We ran r2SCAN+U on MgNiMnO4 (Pmma) and found that its mass density is 4.68 g/cm3 and its decomposition energy ΔE_d (compound minus competing phases) is 17 meV per atom.
When SiC2N4 (Pn-3m) is calculated with r2SCAN+rVV10, the mass density is 1.23 g/cm3, the decomposition energy ΔE_d (compound minus competing phases) is 260 meV per atom and the atomization energy per atom is 5.83 eV/atom.